Calculated properties

1. P6322 CaTa4O11(10-12) on P63/mmc MoS2(0001): r²SCAN+rVV10 with HSE06 band edges VBM of CaTa4O11 relative to MoS2 -1.49 eV, CBM of CaTa4O11 relative to MoS2 2.01 eV
2. P63/mmc Ho(10-10) on Pnma PdGe(011): r²SCAN+rVV10 W_sep 3.76 J m-2, shortest nearest-neighbour distance across the interface 2.86 Å, contact potential difference Φ(Ho) − Φ(PdGe) -1.25 eV
3. film of Cu3Sn(001) on ThCl4(101): r²SCAN+rVV10 shortest nearest-neighbour distance across the interface 2.46 Å, interface dipole Δ -0.643 eV
4. TiN(100) on a Li2PdO2(001) substrate: r²SCAN+rVV10 with HSE06 band edges (remark: this method failed a lab check: a barrier's change between two metals on one substrate) φ_Bn 0.833 eV, φ_Bp 2.41 eV